Computed values

Formula; Case; Method; Remark; ICOHP(H-O), mean for added H bonded to 1 O [eV]; Mean ICOBI per H–O bond, added H with 1 O neighbours
initially bare tetragonal SrTiO3(001), SrO-ended, after adsorbing 9.9 HBr per nm²; 1.21 nm² cell; r2SCAN+rVV10; "a lower structure may exist; a rebuilt layer, which a real surface needn't reach; from a provisional projection"; -9.38; 0.77
initially bare rutile TiO2(110), after adsorbing 5.2 HBr per nm²; 1.15 nm² cell; r2SCAN+rVV10; "a rebuilt layer, which a real surface needn't reach; from a provisional projection; sensitive to the slab's thickness"; -8.63; 0.68